DFT results

Crystal  Space group  Case  Method  Result
TaHfSi2  No. 11  lattice parameters set to ZrHfSi2 values  PBE+rVV10L  density of states N(E) averaged over approximately E_F ± 0.2 eV 0.465 states/eV per atom
ordered In0.5Al0.5As0.5Sb0.5  No. 25  -  HSE06@PBE  computed bandgap 0.7 eV